Computed values

Crystal, Space group, Case, Method, Remark, Result
SnMg2SiN4, I-4, (001)-plane biaxial strain: -1.5%, MACE-MPA-0+D3(BJ) (machine-learned potential), -, strain energy per atom 2.720 meV per atom; average in-plane stress (tensile positive) -2.385 GPa
Fe2B, I4/mcm, +2.4% biaxial strain in the (001) plane, r²SCAN+rVV10, doubtful, strain energy per atom 11.56 meV per atom; average in-plane stress (tensile positive) 8.270 GPa
GaAgMgBa, R3m, +1.2% [0001] uniaxial strain, r2SCAN, doubtful, strain energy per atom 0.636 meV per atom
CuBa2O3, Immm, (001)-plane biaxial strain: +3.6%, PET-OMat-S (machine-learned potential), -, strain energy per atom 16.81 meV per atom; average in-plane stress (tensile positive) 3.953 GPa
HfO2, Pmn2_1, under +3.38% shear between [100] and [010], PET-OMAD-S+D3(BJ) (machine-learned potential), -, strain energy per atom 3.857 meV per atom; stress in shear 3.379 GPa
alpha-Cr, -, (001)-plane biaxial strain: -0.5%, MEAM (force field), -, strain energy per atom 0.720 meV per atom; average in-plane stress (tensile positive) -1.935 GPa
Pt4Ru4Mo4W3Ta, Immm, (001)-plane biaxial strain: -3%, PET-OMat-S (machine-learned potential), -, strain energy per atom 42.65 meV per atom; average in-plane stress (tensile positive) -15.67 GPa
AgZnGaSe3, Cm, +1.5% uniaxial strain along [010], MACE-MPA-0 (machine-learned potential), -, strain energy per atom 0.841 meV per atom; uniaxial stress σ (positive in tension) 0.707 GPa